First-principles data

| Crystal | Space group | System | Functional | Remark | Result |
|---|---|---|---|---|---|
| gaseous Mo(CH2CHCH2)4 | - | 10 Pa diluted in 100 Pa N2 | unimolecular rate theory on PBE0-D3(BJ) | the same calculation in ωB97M-V missed its lab check on main-group rates | common logarithm of the upper bound to the total one-step unimolecular thermal decomposition rate in s⁻¹ at 100 °C -3.6; common logarithm of the upper bound to the total one-step unimolecular thermal decomposition rate in s⁻¹ at 200 °C 1.8; common logarithm of the upper bound to the total one-step unimolecular thermal decomposition rate in s⁻¹ at 300 °C 5.1; common logarithm of the upper bound to the total one-step unimolecular thermal decomposition rate in s⁻¹ at 400 °C 6.3; T(k_tot,upper = 0.01 s⁻¹) for one-step unimolecular decomposition 125 °C |
| amorphous SiO2 on amorphous InGaZnO4 | - | O atom (bonded to 1 Ga at 1.89 Å, 2 Zn at 2.03 to 2.14 Å and 1 In at 2.10 Å; 2.7 Å into the amorphous InGaZnO4 from the interface) in a stack | PBEsol ΔSCF on HSE06 geometries | atoms' shifts narrowly missed their lab check; one small model of the interface | O 1s binding energy shift relative to the average inside the amorphous InGaZnO4 0.90 eV; initial-state (IS) term of the O 1s core-level shift (CLS) with the mean line inside the amorphous InGaZnO4 taken as zero 0.86 eV; final-state screening component of the O 1s XPS shift from the mean line in the bulk-like region of the amorphous InGaZnO4 0.04 eV |
| the gas-phase dissociation AcOEt → OEt + CH3CO | - | parent molecule: ethyl acetate | r2SCAN-D4//ωB97X-D3(BJ) | not checked against measurements; a structure keeps a stray imaginary mode | D_0 3.98 eV |
| fcc Cu(110) with a thin melt-quenched TiN overlayer | - | 44×10¹⁴ atoms/cm² in the layer, 2-sample average, 108 Å² lateral cell | r2SCAN + Boltzmann transport | this method missed its lab check; a learned potential made the layer; so thin a layer can crystallize, which makes the result depend on the cell | 1 - p (0 for a specular surface) 0.906; Δρ·d per surface, thick-film limit, averaged over current directions 11.92 μΩ cm nm; (ρ_film − ρ0)·t/2 for a thick film with two identical surfaces, j ∥ [1-10] 11.54 μΩ cm nm; (ρ_film − ρ0)·t/2 for a thick film with two identical surfaces, j ∥ [001] 12.29 μΩ cm nm |
| single Cu adatom at an Co-substituted B-type step of Cu(111), with every second edge atom replaced by Co | - | - | transition-state theory on r2SCAN+rVV10 with PBEsol's prefactor | this method missed its lab check on barriers; the added element's arrangement is assumed | step-down hop rate per path at 25 °C 20000 s⁻¹; step-down hop rate per path at 100 °C 800000 s⁻¹; step-down hop rate per path at 250 °C 5.5e+07 s⁻¹; step-down hop rate per path at 400 °C 5.7e+08 s⁻¹ |
| (111)-oriented CoSi2 with a bare surface ending in the atomic planes Si, Co, Si | - | surface Si atom (bonded to 3 Co, and to N of the adsorbate; 0.1 Å above the adsorbate-free surface's top heavy atom; one of 2 alike) beside intact adsorbed HfCp(NMe2)3, coverage 0.91 × 10¹⁴ cm⁻² | PBEsol ΔSCF on r2SCAN+rVV10 geometries | its lab check passed, but had no case like this | Si 2p3/2 XPS peak position on a Fermi-referenced binding-energy scale calibrated with one measured line 99.55 eV; ΔBE(Si 2p3/2) vs. the substrate peak -0.02 eV |
| gas-phase fragmentation of the SnCl3(OSiH3)⁻ anion to SnCl3⁻ and neutral SiH3O | - | - | ωB97M-V//ωB97X-D3(BJ) | not checked against measurements | energy change on dissociation at 0 K 2.09 eV |
| gaseous CoOI | - | name: iodooxocobalt | r2SCAN-D4//ωB97X-D3(BJ) | not checked against measurements; probably a little low, as the bonds to iodine come out too short | E(neutral) − E(anion) with both at the neutral equilibrium geometry 2.61 eV; vertical photodetachment energy of the anion 2.72 eV |
| indium gallium oxide (amorphous, 3 In per 1 Ga) | - | O atom (bonded to 4 In at 2.07 to 2.33 Å), defect-free, melt-quenched sample 1 | DFT (r2SCAN) | such values missed their lab check; a learned potential made the glass | ¹⁷O quadrupole coupling constant (C_Q) 2.33 MHz; EFG asymmetry parameter η 0.56 |
| 4H-SiC | - | Mg substitutional on Si (Mg_Si), 4H polytype, charge 0, spin 1, on the quasi-cubic site of Si, about Cs symmetry, nucleus: Si with 4 C at 1.85 to 1.89 Å, 1.85 Å from the atom with the most spin, mean of 2 alike | DD-PBE0 on HSE06 geometries | the isotropic part lacks core polarization | isotropic part of the ²⁹Si hyperfine tensor 12.4 MHz; axial spin-dipolar term b of the ²⁹Si A-tensor (A∥ = a_iso + 2b) -0.41 MHz |
| the reaction CH2CCHCCH2* + O* → CH2CCHCCH* + OH* on Mo(111) | - | - | harmonic transition-state theory on RPBE//rev-vdW-DF2 | - | log10 of the forward rate constant in s⁻¹ at 200 °C, per site at unit coverages 1.7; log10 of the forward rate constant in s⁻¹ at 300 °C, per site at unit coverages 3.7; log10 of the forward rate constant in s⁻¹ at 400 °C, per site at unit coverages 5.1; common logarithm of the rate constant of the back reaction in s⁻¹ per site, at 300 °C and unit coverages 5.9 |
| amorphous In-Ga-Zn oxide (In:Ga:Zn = 1:1:2) | - | Ga atom (neighbours O at 1.82, 1.86 and 1.86 Å; nearest metal Zn at 2.88 Å; 1.59 Å from the defect) with the most spin in its sphere at an O vacancy (charge +1; the missing O was bonded to 1 Ga and 3 Zn; nearest metals Ga at 1.6 Å, Zn at 2.0 Å, Zn at 2.1 Å, Zn at 2.3 Å and Zn at 3.3 Å) | LAK on r2SCAN geometries | not checked against measurements; a learned potential made the glass; the isotropic part lacks core polarization; this form is never the stable one in HSE06 | isotropic ⁶⁹Ga hyperfine interaction A_iso 1229 MHz; ⁶⁹Ga hyperfine tensor eigenvalue closest to zero 1162 MHz; principal ⁶⁹Ga HFCC (middle in magnitude) 1165 MHz; ⁶⁹Ga HFC tensor principal value of greatest magnitude 1361 MHz |
| HfO2 in the orthorhombic Pbcn structure with 6.25% Sc on the cation sublattice and 1.56% charge-compensating vacancies on the O sublattice | - | in-plane cell vectors of the polar phase's (001) plane scaled by -3% biaxial strain, own orientation of lowest energy, one special quasi-random Hf30Sc2O63 cell | r2SCAN+rVV10 | not checked against measurements | shortest lattice parameter of the pseudocubic cell 4.868 Å; intermediate axis length of the pseudocubic unit cell 5.067 Å; longest pseudocubic lattice parameter 5.772 Å |
| a shorted capacitor of polar (Pca21) Hf0.5Zr0.5O2 (111) between Ti(0001) electrodes | - | 6 cation planes thick, ordered alloy, hcp Ti strained to fit the film, abrupt single-domain model, polarization counted from cubic fluorite, at the interface that the polarization points away from | r2SCAN+rVV10 | not checked against measurements; the electrode is strained by up to 7.9%; an electrode reconstructed | number of contacts from film Hf to electrode Ti, normalized by interface area 17.7 per nm²; d_min(Hf_film–Ti_electrode) 3.03 Å; mean interfacial bond length between film Hf and electrode Ti 3.54 Å |
| Si DB (back bonds: 2 Si, 1 O) + F near the HfO2/Si(001) interface | - | 0.5 Å inside the Si from interface 1, where its top (001) surface meets HfO2 | hybrid DFT (HSE06) | one site in one model; shallow levels aren't counted; a lower structure may be missing | most stable charge state over the full Si bandgap 0.00 e |
| InGaZnO4 with an amorphous structure | - | O atom (bonded to 1 In, 1 Ga and 2 Zn; 2.68 Å from the defect) at interstitial H (charge -1; as H on metal; nearest metals Zn at 1.7 Å, In at 1.9 Å, Zn at 2.4 Å, In at 3.1 Å and Ga at 3.5 Å) | DFT (r2SCAN) | such values missed their lab check; a learned potential made the glass; usually not the lowest form at this charge | ¹⁷O quadrupole coupling constant (C_Q) -1.94 MHz; EFG asymmetry parameter η 0.79 |
| MoSi2 | #139 | freestanding [001]-oriented nanowire, 1.02 nm in diameter,, 48 atoms/cell, cell formula Mo16Si32, 300 K, I ∥ wire axis | PBEsol + non-self-consistent spin-orbit coupling on rescaled r2SCAN geometries | not checked against measurements; the k-mesh may miscount a channel | G_ball (ΔEF = -0.2 eV) 7.58 G₀; G_ball (ΔEF = -0.1 eV) 6.01 G₀; G_ball (ΔEF = +0.1 eV) 3.63 G₀; G_ball (ΔEF = +0.2 eV) 4.08 G₀ |
| gas-phase dissociative ionization e⁻ + HfCl2(NMe2) → HfCl2 + NMe2⁺ + 2 e⁻ | - | - | ωB97M-V//ωB97X-D3(BJ) | not checked against measurements; a ground state's spin is unsure; the ion is taken intact, though it has a lower isomer | thermochemical threshold Eth(0 K) 12.76 eV |
| the gas-phase dissociative ionization e⁻ + CF2Br → CFBr + F⁺ + 2 e⁻ | - | - | ωB97M-V//ωB97X-D3(BJ) | not checked against measurements | thermochemical threshold Eth(0 K) 21.42 eV |
| clean β-Si3N4(0001) surface | - | F atom (in F4W; bonded to W, and to Si of the surface) of reacted WF6 (split into F4W (on N and Si) and 2 × F (on Si)), coverage 0.67 × 10¹⁴ cm⁻² | PBEsol ΔSCF on r2SCAN+rVV10 geometries | not checked against measurements; the surface is metastable, as it has a lower form; other products may be lower | F 1s BE shift (reference: F attached to W in WF6 vapor) -0.05 eV |
| clean Si(001)-2×1 | - | reaction GeH4(g) → GeH3* + H* (dissociative adsorption; GeH3 goes to the Si atom and H to the As atom) at the two atoms of one dimer (bare Si and bare As), 2.36 nm² cell | rev-vdW-DF2//r2SCAN+rVV10 | not checked against measurements | adsorption energy before reaction, E(adsorbed) − E(separated) -0.16 eV; reaction energy ΔE, separated reactants → product, at the most favorable site found -1.27 eV |
| Co | #194 | freestanding [2-1-10]-oriented nanowire, 0.98 nm in diameter,, 18 atoms/cell | r2SCAN on rescaled PBEsol geometries | a lower magnetic state may have been missed | electronic density of states at the Fermi energy, N(EF) 0.892 states/(eV atom) |
| the reactant complex of the gas-phase ligand exchange Co(CH2CHCH2)(CO)3 + AlCl3 → CoCl(CO)3 + Al(CH2CHCH2)Cl2 | - | singlet | PW6B95-D3(BJ)//ωB97X-D3(BJ) | not checked against measurements | H − H(separated reactants) at 298 K -75.2 kJ mol⁻¹ |
| Lu2CoGa8 | #123 | r2SCAN lattice parameters and atomic positions | HSE06 + Boltzmann transport with a constant mean free path | not checked against measurements | relative resistivity change in a transverse magnetic field (orbital effect, averaged over three axes, B times mean free path of 100 T nm) 2.6 %; relative resistivity change in a transverse magnetic field (orbital effect, averaged over three axes, B times mean free path of 1000 T nm) 55 %; orbital Δρ/ρ (B ∥ I, three-axis average, Bℓ = 100 T nm) 1.1 %; orbital Δρ/ρ (B ∥ I, three-axis average, Bℓ = 1000 T nm) 11 % |